Computed values

InGaZnO$_4$ in the amorphous state, Ga atom (bonded to 5 O; 3.45 Å from the defect) at an O vacancy holding one H (charge -1; as H on metal; the missing O was bonded to 2 Ga and 1 Zn; nearest metals In at 2.0 Å, In at 2.1 Å, In at 2.4 Å, Ga at 2.8 Å and Ga at 3.5 Å)
functional: LAK on r²SCAN geometries
remark: such values missed their lab check; a learned potential made the glass; it may ionize in a larger cell; metals trap two of the electrons, and in HSE06 such forms are almost never as stable as charge +1
⁷¹Ga quadrupole coupling constant (C_Q): -13.4 MHz